Calculated properties

When Ru–ring bond cleavage in Ru(cyclo[CH2CHCHCHCHCH])(CO)3* yielding Ru(CO)3* and cyclo[CH2CHCHCHCHCH]* on an Al/Ru-terminated RuAl(110) slab is calculated with rev-vdW-DF2 (remark: an earlier saddle may be higher), the transition-state Ru–C bond length for the bond being broken is 3.15 Å, the rigid-slab imaginary frequency at the first-order saddle point, given as a positive number is 111 cm⁻¹, the Bader charge on the adsorbate in the transition state (net) is -1.55 e and the ΔE_ZPE‡ for the forward reaction is 0.03 eV. We ran LAK on r²SCAN geometries on the 24 Ga atoms in a-InGaO (In:Ga = 2:1) (no defects, quench #4) (remark: such values missed their lab check; a learned potential made the glass) and found that its mean absolute C_Q(⁷¹Ga) (all sites) is 18.4 MHz, its ⁷¹Ga QCC C_Q (mean magnitude over the 7 atoms with oxygen coordination number 4) is 19.7 MHz and its ⁷¹Ga QCC C_Q (mean magnitude over the 16 atoms with oxygen coordination number 5) is 18.1 MHz. When W_Hf in HfO2 [Pca2_1] (charge -1, spin 3/2, about C1 symmetry, nucleus: W with 6 O at 2.07 to 2.23 Å, part of the defect and with the most spin) is calculated with DD-PBE0 on HSE06 geometries (remark: transition-metal guests' couplings missed their lab check; the electron may be partly the host's own; the orbital term is left out, and may be large; the isotropic part lacks core polarization), the b(¹⁸³W) (hyperfine tensor with A∥ = a + 2b) is -3.01 MHz. We ran optB88-vdW//rev-vdW-DF2 on SiF4 adsorbed on silicon-terminated Mo3Si(110) after deposition of 14.8 at./nm² of silicon (lateral cell area: 1.35 nm²) (remark: the same calculation in rev-vdW-DF2 missed its lab check on clean surfaces; the layer has a lower arrangement that the search missed) and found that its chemisorption or physisorption energy (negative if bound) is -0.35 eV and its E_ads − E_ads(clean surface), positive if weaker is -0.06 eV. We ran PBE0-D3(BJ) on r²SCAN+rVV10 geometries on the reaction Si-Si + HCl → Si-Cl + H-Si of one molecule with one Si-Si bond in a-SiO_x with x = 1.5 (simulation cell: Si44O66) (local geometry of one site picked for a low-lying saddle point: 2.3 Å bond from the attacked Si (bound to 2 O, 2 Si) to the leaving Si (bound to 3 O, 1 Si, angles to the bond 107°, 108° and 116°)) (remark: the glass is a bond-switching model) and found that its calculated Γ-point band gap of the cell before the molecule is introduced is 4.58 eV, its calculated cell bandgap at the Γ point with the molecule adjacent, prior to reaction is 4.62 eV, its calculated Γ-point band gap of the cell at the transition state is 4.60 eV and its calculated Γ-point band gap of the product supercell is 4.66 eV. When interstitial-type O defect near the boundary of non-crystalline SiO2 on non-crystalline InGaZnO4 (5.1 Å into a-InGaZnO4 from interface 1, q = +2: 1 O neighbours, q = 0: 1 Ga + 1 In + 1 Zn neighbours) is calculated with HISS (remark: one site in one model; a metastable level in HSE06; includes a wider rearrangement of the stack; the defect moves or rebonds away from this site; its depth differs with its charge; the same calculation in HSE06 missed its lab check), the (+1/0) charge transition level above the VBM of amorphous InGaZnO4 is 1.88 eV. When [Mn(C2O4)(H2O)4]⁺(aq) (octahedral, quintet, ligand bound by 2 carboxyl O; ligand, in any protonation state: oxalate) is calculated with ωB97M-V/SMD//B3LYP-D4 with no outer waters, the ε_HOMO is -10.461 eV, the LUMO energy (may be a diffuse state) is -1.798 eV, the Gibbs energy of solvation in a continuum solvent is -505.9 kJ/mol and the dipole moment in the center-of-mass frame is 27.89 D. When C_O in tetragonal rutile SnO2 (total magnetic moment 1 μB for q = +5 and 0 μB for q = +4, metastable configuration at q = +5) is calculated with HISS (remark: it has rearranged away from the named sites; one charge is never the lowest (negative U); the same atoms are lower as another defect; an unsure charge correction; this method missed its lab check), the (5+/4+) CTL above the VBM is 1.38 eV and the (5+/4+) CTL below the CBM is 2.67 eV. We ran RPBE+D4 on Mn diffusion along the coherent interface of Cu(111) with two sheets of h-BN (periodic interface cell with 1:1 surface cells, 0° between the lattices, BN strain 0.7% × 0.7%) (remark: the same calculation in r2SCAN missed its lab check; an idealized interface) and found that its Mn_Cu–V_Cu pair migration barrier along [-101] is 0.88 eV and its Mn_Cu–V_Cu pair migration barrier along [1-21] is 0.88 eV. We ran r²SCAN molecular dynamics on a recoiling Sb atom in Sb2Te3 (tetradymite structure, bonded to 6 Te, 140-atom cell at 0 K, at r2SCAN+rVV10's lattice, kicked about 3° off [0001], 53° from pointing at a bonded neighbour, on a line that passes 2.2 Å from the Te atom 4.8 Å ahead, one trajectory after a recoil of 4.38 eV) and found that its kinetic energy of the primary knock-on atom at 8.04 fs is 4.29 eV, its kinetic energy of the primary knock-on atom at 11.76 fs is 4.18 eV, its kinetic energy of the primary knock-on atom at 16.13 fs is 4.01 eV, its kinetic energy of the primary knock-on atom at 25.19 fs is 3.49 eV, its kinetic energy of the primary knock-on atom at 35.01 fs is 2.77 eV and its kinetic energy of the primary knock-on atom at 52.52 fs is 1.60 eV. When the reaction Mo(CO)2(NO)* → Mo(CO)2* + NO* on Mo(110) is calculated with harmonic transition-state theory on optB88-vdW//rev-vdW-DF2 (remark: the same calculation in rev-vdW-DF2 missed its lab check on barriers; the barrier may be far too high, as the path may not begin at the reactant's lowest pose; no saddle, as the path falls straight to the products), the log10 k_fwd (s⁻¹) at 200 °C is 5.6, the log10 k_fwd (s⁻¹) at 300 °C is 6.8, the log10 k_fwd (s⁻¹) at 400 °C is 7.7 and the log10(k_rev/s⁻¹) at 300 °C, per site at unit coverages is 7.3. We ran PBEsol on an Au monomer at a close-packed step on W(110) (remark: the same calculation in r2SCAN+rVV10 missed its lab check on metal adatoms) and found that its step-foot adsorption energy, E_ads = E(slab+atom) − E(slab) − E(atom) is -4.512 eV.